Computed values

adsorbed TaCl5 on a bare α-Al2O3 (0001) surface, molecular adsorbate, areal density 0.73 nm⁻² | HSE06-D3//r2SCAN+rVV10 (remark: not checked against measurements) | E_slab+ads − E_slab − E_ads,free: -3.32 eV
amorphous phase of In-Ga-Zn-O with 1:3:6 cation stoichiometry, Zn atom (bonded to 5 O; to 4 O without the defect; 3.43 Å from the defect) at an O vacancy holding one H (charge -1; as H on metal; the missing O was bonded to 2 Ga and 2 Zn; nearest metals Ga at 1.3 Å, Zn at 1.8 Å, Zn at 2.0 Å, Zn at 3.1 Å and Ga at 3.6 Å) | r2SCAN meta-GGA (remark: not checked against measurements; a learned potential made the glass; metals trap two of the electrons, and in HSE06 such forms are almost never as stable as charge +1; includes a lasting rearrangement of the glass; without the cell's charged background, about 0.2 eV higher per unit of positive charge; with the core hole its sign may differ) | initial-state Zn 1s binding energy relative to the average for zinc in the defect-free film: 0.01 eV | initial-state contribution to the Zn 1s binding energy shift, referenced to the same atom with no defect present: -0.30 eV